We ran r2SCAN on tetragonal ThCoBeGa2 (space group I4mm) and found that its highest magnetic moment on any atom is 1.27 μB, its μ_0M_s is 0.00 T, its unsigned degree of spin polarisation at EF is 0.0 % and its energy of the lowest non-ferromagnetic order relative to the ferromagnetic state is -31 meV per magnetic atom. We ran r2SCAN on rhombohedral CeB2C (space group R-3m) and found that its highest magnetic moment on any atom is 0.61 μB, its μ_0M_s is 0.00 T, its unsigned degree of spin polarisation at EF is 0.0 % and its energy of the lowest non-ferromagnetic order relative to the ferromagnetic state is -10 meV per magnetic atom. When cubic V2TcRu (space group Fm-3m) is calculated with r2SCAN, the highest magnetic moment on any atom is 0.48 μB, the μ_0M_s is 0.14 T, the unsigned degree of spin polarisation at EF is 61 % and the energy of the lowest non-ferromagnetic order relative to the ferromagnetic state is 7 meV per magnetic atom. We ran r2SCAN on tetragonal NiCuBe2 (space group P4/mmm) (remark: the magnetic order is undecided) and found that its highest magnetic moment on any atom is 0.26 μB, its μ_0M_s is 0.00 T, its unsigned degree of spin polarisation at EF is 0.0 % and its energy of the lowest non-ferromagnetic order relative to the ferromagnetic state is -2.5 meV per magnetic atom.